Calculated properties

Within r²SCAN, a Nb atom occupying a Sn lattice site in ilmenite CdSnO3 (1 out of 8) is found to have a lattice parameter a of 5.489 Å, a unit cell dimension c of 15.06 Å, a mean distance between the dopant and its 6 nearest neighbours of 2.017 Å and a relative change in volume per atom of 0.774 %.
Within r²SCAN, ZnAlAsS (space group Cm, no. 8) is found to have a K0 of 75 GPa.
Pt2Ag (space group P3, no. 143) was studied in PBEsol, where its electronic DOS in a window of about ±0.4 eV centered on the Fermi energy equals 0.856 states/eV per atom.
Be17Ta2 (space group R-3m, no. 166) was studied in WC, where its electronic DOS in a window of about ±0.4 eV centered on the Fermi energy equals 0.174 states/eV per atom.
Neutral H in an interstitial position in Y8As3PS3 (space group R-3m, no. 166) (30 atoms per supercell) was studied in HISS, where its electronic DOS in a window of about ±0.4 eV centered on the Fermi energy equals 0.290 states/eV per atom.
MgInAl (space group P4/nmm, no. 129) was studied in r²SCAN, where its electronic DOS in a window of about ±0.2 eV centered on the Fermi energy equals 0.450 states/eV per atom.
Ag3In2GaSe6 (space group C2/m, no. 12) was studied in PBEsol, where its volume equals 21 Å3/atom.
Within r²SCAN, HfZrN2 (space group P-6m2, no. 187) is found to have an electronic DOS in a window of about ±0.4 eV centered on the Fermi energy of 0.242 states/eV per atom.